Crystal	System	Theory	Remark	O vacancy filling energy relative to ½F₂ (q = 0 empty, q = +1 filled, E_F at the CBM, negative if exothermic) [eV]
F on O's site in amorphous InGaZnO4 of low density (4.75 g/cm³)	at an O site originally bonded to Ga at 1.84 Å, Ga at 2.02 Å, In at 2.25 Å, Zn at 2.35 Å	DFT-HSE06	a learned potential made the glass; not checked against measurements; one site in one model	-4.67